Compound & Symmetry & System & Theory & Remark & Result \\
\hline
Sr2SnSb2 & #127 & (100) surface plane, 12.3 Å film & MS-B86bl & doubtful & density of electronic states g(E) within roughly 0.2 eV on either side of the Fermi level 0.240 states/eV per atom \\
Hf2CrB6 & #191 & - & DFT (PBEsol) & - & density of electronic states g(E) within roughly 0.2 eV on either side of the Fermi level 0.258 states/eV per atom; spin polarization ratio near the Fermi energy 42.87 %; modulus of rigidity (Hill average) 227.3 GPa; Hill Young's modulus EH 525.1 GPa; stiffness matrix element C11 608.1 GPa; stiffness matrix element C12 83.97 GPa \\